{"compound": "atomic H adsorbed on Si(100)-(2×1), with one OH and one H on each dimer, and every OH on the same side of the row", "system": "coverage 0.85 per nm²", "method": "r2SCAN+rVV10", "remark": "a bond of the surface opens", "vacuum level shift upon adsorption [eV]": -0.05, "unsigned net spin moment of the adsorbate by Hirshfeld population analysis [μ_B]": 0.03}